Computed values

Q: What does PBEsol, Reuss's bound at 300 K give for YThB5 (P21/c)?
A: The bulk modulus in the Reuss approximation at 300 K calculated with the PBEsol functional is 137.2 GPa.

Task: estimate the PBEsol, Reuss's bound at 300 K result for cubic Co<sub>4</sub>Zn<sub>9</sub> (#217).
Answer: bulk modulus in the Reuss approximation at 300 K calculated with the PBEsol functional 114.5 GPa